Computed values

compound	system	theory	remark	result
dehydrated a-SiO2 (1.4 free OH nm⁻², strained and exposed Si)	reaction Hf(NMe2)4 → HfC4H12N2* + C2H6N* + C2H6N* (Hf(NMe2)4 = tetrakis(dimethylamido)hafnium) at a full inhibitor layer of butanethiol (bound by BuSH → C4H9S* + H*; 0.7 per nm²), 1.45 nm² cell	optB88-vdW//r²SCAN+rVV10	not checked against measurements; an unconfirmed saddle; one patch of a glass that a learned potential made; the slab has a lower form	transition-state energy relative to the separated reactants -1.20 eV; activation energy Ea referenced to the adsorbed state 0.98 eV
bare Ru(0001)	reaction Ru(EtCp)2 → C14H17Ru* + H* (by C-H scission; Ru(EtCp)2 = bis(ethylcyclopentadienyl)ruthenium) at a full inhibitor layer of benzenethiol (bound by PhSH → C6H5* + S* + ½ H2; 1.9 per nm²), 1.57 nm² cell	r²SCAN+rVV10	not checked against measurements; an unconfirmed saddle; the inhibitors move aside, over an unknown barrier	transition-state energy relative to the separated reactants 2.57 eV; activation energy Ea referenced to the adsorbed state 3.49 eV; ΔETS, inhibited minus uninhibited surface, each at its best site 4.87 eV
clean W(110) surface	reaction Ru(EtCp)2 → C14H17Ru* + H* (by C-H scission; Ru(EtCp)2 = bis(ethylcyclopentadienyl)ruthenium) at a full inhibitor layer of (dimethylamino)trimethylsilane (bound by SiMe3(NMe2) → SiC5H14N* + ½ H2; 2.0 per nm²), 1.48 nm² cell	optB88-vdW//r²SCAN+rVV10	not checked against measurements; the inhibitors move aside, over an unknown barrier	transition-state energy relative to the separated reactants 0.86 eV; activation energy Ea referenced to the adsorbed state 1.73 eV; ΔETS, inhibited minus uninhibited surface, each at its best site 3.98 eV; reaction energy with the products still adsorbed, referenced to the separated reactants -0.63 eV
clean TiN(100) surface	reaction [C2H3O2]* + Ru(EtCp)(dmpd) → dmpd* + [C2H3O2]Ru(EtCp)* (Ru(EtCp)(dmpd) = (2,4-dimethylpentadienyl)(ethylcyclopentadienyl)ruthenium) at a full inhibitor layer of acetic acid (bound by AcOH → C2H3O2* + ½ H2; 5.6 per nm²), 1.78 nm² cell	optB88-vdW//r²SCAN+rVV10	not checked against measurements; from a constrained structure, not a true saddle	transition-state energy relative to the separated reactants 4.91 eV
amorphous Al2O3 with 7.2×10¹⁴ OH/cm²	reaction GeCl4 → GeCl3* + Cl*, 1.11 nm² cell	rev-vdW-DF2//r²SCAN+rVV10	r2SCAN+rVV10 missed its lab check on barriers; a lower path may exist; one patch of a glass that a learned potential made; the saddle may be that of another motion; the slab has a lower form	transition-state energy relative to the separated reactants 0.12 eV
amorphous HfO2 with 6.7 OH per nm²	reaction O-H* + MoO2Cl2 → O-MoO2Cl* + HCl at a full inhibitor layer of acetylacetone (enol) (bound by Hacac + OH* → C5H7O2* + H2O; 3.3 per nm²), 1.19 nm² cell	optB88-vdW//r²SCAN+rVV10	not checked against measurements; from a constrained structure, not a true saddle; one patch of a glass that a learned potential made	transition-state energy relative to the separated reactants 0.22 eV; activation energy Ea referenced to the adsorbed state 0.99 eV; ΔETS, inhibited minus uninhibited surface, each at its best site 1.19 eV
a-Si3N4 with an areal density of 4.3 per nm² for NH2 and 4.3 per nm² for NH	reaction N-H* + Ru(EtCp)2 → N-Ru(EtCp)* + EtCpH (Ru(EtCp)2 = bis(ethylcyclopentadienyl)ruthenium) at a full inhibitor layer of acetic acid (bound by AcOH + NH2* → C2H3O2* + NH3; 4.3 per nm²), 1.16 nm² cell	rev-vdW-DF2//r²SCAN+rVV10	not checked against measurements; a spectator ligand has slipped on or left its metal; its edge-sharing tetrahedra may be unusually reactive; one patch of a glass that a learned potential made; the slab has a lower form	transition-state energy relative to the separated reactants 2.29 eV; activation energy Ea referenced to the adsorbed state 2.97 eV; ΔETS, inhibited minus uninhibited surface, each at its best site 0.67 eV
porous low-k organosilicate glass (SiCOH) with two methyl groups per three Si atoms (simulated as Si27C18O45H54)	reaction Si-O + HCl → Si-Cl + H-O of one molecule with one Si-O bond, mean over 3 typical bonds	r²SCAN+rVV10	barely checked against measurements; the glass is a bond-switching model; probably about 0.2 eV too low, to judge by coupled cluster on molecules	transition state energy ETS (referenced to the free gas and pristine glass) 1.20 eV; transition-state energy above the molecule's lowest state beside the bond 1.59 eV
native oxide of tungsten, modeled as amorphous WO3 with 4.1 OH per nm²	reaction O-[C5H13O2Si]* + Hf(NMe2)4 → O-Hf(NMe2)3* + [C5H13O2Si]NMe2 (Hf(NMe2)4 = tetrakis(dimethylamido)hafnium) at a full inhibitor layer of trimethoxy(propyl)silane (bound by Si(nPr)(OMe)3 + H* → SiC5H13O2* + CH4O; 2.0 per nm²), 1.46 nm² cell	optB88-vdW//r²SCAN+rVV10	not checked against measurements; from a constrained structure, not a true saddle; one patch of a glass that a learned potential made	transition-state energy relative to the separated reactants 1.37 eV
HfSiO4 with an amorphous structure	reaction Si-O + H2 → Si-H + H-O of one molecule with one Si-O bond, mean over 3 typical bonds	r²SCAN+rVV10	barely checked against measurements; a learned potential made the glass; probably about 0.2 eV too low, to judge by coupled cluster on molecules; the search is unsure in glasses with a metal; at some sites the attacked bond doesn't fully break; at some sites a higher saddle may lie on the way	transition state energy ETS (referenced to the free gas and pristine glass) 2.56 eV; transition-state energy above the molecule's lowest state beside the bond 2.63 eV
clean (001) surface of C54-type TiSi2	reaction Hf(NMe2)4 → Hf(NMe2)3* + NMe2* (Hf(NMe2)4 = tetrakis(dimethylamido)hafnium) at a full inhibitor layer of bis(dimethylamino)dimethylsilane (bound by SiMe2(NMe2)2 → SiC4H12N* + C2H6N*; 1.3 per nm²), 1.57 nm² cell	optB88-vdW//r²SCAN+rVV10	not checked against measurements; the inhibitors move aside, over an unknown barrier; the slab has a lower form	transition-state energy relative to the separated reactants 2.37 eV; activation energy Ea referenced to the adsorbed state 3.26 eV; ΔETS, inhibited minus uninhibited surface, each at its best site 5.07 eV
amorphous TiO2 with 4.1 OH per nm²	reaction [C4H9S]* + Ru(tmm)(CO)3 → [C4H9S]Ru(tmm)(CO)2* + CO (Ru(tmm)(CO)3 = tricarbonyl(trimethylenemethane)ruthenium) at a full inhibitor layer of butanethiol (bound by BuSH + OH* → C4H9S* + H2O; 2.7 per nm²), less one molecule per cell,, 1.46 nm² cell	HSE06-D3(BJ)//r²SCAN+rVV10	not checked against measurements; from a constrained structure, not a true saddle; one patch of a glass that a learned potential made	transition-state energy relative to the separated reactants 0.35 eV; activation energy Ea referenced to the adsorbed state 1.04 eV